Simulation summary

We ran PBEsol on the (001) surface of PtCu (I41/amd) (9.5 Å film) and found that its workfunction is 5.5 eV.

We ran HSE06 on the (11-20) surface of TlCoBiCl6 (P312) (6.7 Å film) and found that its electron affinity χ is 3.7 eV.

We ran HSE06 on the (11$\bar{2}$0) MoMnGaC surface (P$\bar{3}$m1) (5.9 Å film) and found that its near-Fermi-level density of states (DOS, window half-width ≈ 0.2 eV) is 0.314 states/eV per atom, its spin polarisation of the electronic states near the Fermi level is 1.23 % and its maximum site-projected spin moment is 3.521 μ_B.

When the (010) CaMg$_5$Se$_6$ surface (C2/m) (11.7 Å film) is calculated with r²SCAN, the electron affinity χ is 3.7 eV.

When the (010) surface of Sc3AsTe2 (C2/c) (6.0 Å film) is calculated with PBEsol, the near-Fermi-level density of states (DOS, window half-width ≈ 0.2 eV) is 0.554 states/eV per atom.

We ran r2SCAN+rVV10 on a $\mathrm{B_{Sb}}$ center (site 2 of 2) in trigonal GST147 (1 in 12) and found that its calculated maximum bandgap in the neighbourhood of the Fermi energy is 0.241 eV and its calculated energy gap between occupied and unoccupied states is 0.241 eV. In experiments on GeSb4Te7 (amorphous), the optical gap is 0.5 eV (film, optical transmission).

We ran PBEsol+DMFT on Zr4RhGa (I422) and found that its largest screened d-shell local moment in the paramagnetic phase is 0.049 μ_B and its max. instantaneous d moment is 1.217 μ_B.

When CsAlSe$_2$ (Ama2) is calculated with r2SCAN+D4 (remark: doubtful), the hole eff. mass (directional harmonic avg.) is 2.285 m_e.

When the (110) Nb$_3$Ag$_2$ surface (I4/mmm) (4.7 Å film) is calculated with HSE06, the workfunction is 4.3 eV.

We ran SevenNet-l3i5 (machine-learned potential) on a $\mathrm{Al_{Fe}}$ center in YFe$_2$Ge$_2$ (I4/mmm) (1 in 10) and found that its energy of substitution is 0.1 eV.

We ran PBEsol on the (100) Ga$_4$AlAs$_5$ surface (Imm2) (6.0 Å film) and found that its electron affinity χ is 4.9 eV.

When LaYMo$_2$N$_6$ (Pm) is calculated with r²SCAN, the cell volume per atom is 16 Å³ per atom.

We ran MACE-MPA-0 (machine-learned potential) on Sc$_2$ZrIn (I$\bar{4}$m2) and found that its cell volume per atom is 23 Å³ per atom.

We ran HSE06 on the (100) SrAu$_4$ZnIn surface (I$\bar{4}$m2) (7.1 Å film) (remark: doubtful) and found that its near-Fermi-level density of states (DOS, window half-width ≈ 0.2 eV) is 0.276 states/eV per atom.

When a $\mathrm{Hg_{Ga}}$ center in Fe$_5$Ga$_2$Si (I4/mmm) (25% Hg) is calculated with PBEsol, the lattice parameter along the a axis is 3.908 Å, the length of lattice vector c is 12.27 Å, the average distance from the impurity site to the 14 nearest atoms is 2.732 Å and the relative change in volume per atom is 7.255 %.

We ran PBEsol on ZrCr$_6$Ge$_6$ (P6/mmm) and found that its lowest zone-center optical phonon frequency (negative if imaginary) is 113.3 cm-1.

When MgCdSSe (Pm) is calculated with r²SCAN, the cell volume per atom is 26 Å³ per atom.

When VCo$_2$Ga$_3$ (P4/mmm) is calculated with HSEsol, the near-Fermi-level density of states (DOS, window half-width ≈ 0.4 eV) is 0.315 states/eV per atom.

When the (001) surface of KTlCl4 (I41/a) (7.5 Å film) is calculated with r²SCAN, the electron affinity χ is 4.9 eV.

When the (10$\bar{1}$0) CrPdP surface (P$\bar{6}$2m) (21.9 Å film) is calculated with HSE06, the net spin moment is 1.1 μB per atom.

We ran PBEsol on Cd$_2$HgC$_3$N$_6$ (C2/m) (remark: doubtful: the cell and its end members may not have kept one structure) and found that its formation energy referenced to the R$\bar{3}$m phases of CdCN$_2$ and HgCN$_2$ is -0.149 meV/atom.

We ran HSE06 on the (001) surface of Mn2CuAs2O8 (P-1) (12.3 Å film) and found that its net spin moment is 0.8 μB per atom.

We ran vdW-DF3-opt1 on a sheet of TiVSnS$_6$ (R3) (2 layers) and found that its near-Fermi-level density of states (DOS, window half-width ≈ 0.2 eV) is 0.319 states/eV per atom.

When Cd$_9$Hg$_6$Te$_2$Se$_{13}$ (Cm) (far pair) is calculated with HSE06, the lattice parameter along the a axis is 14.56 Å, the b lattice parameter is 13.19 Å, the length of lattice vector c is 10.75 Å and the minimum Te–Te separation is 6.185 Å.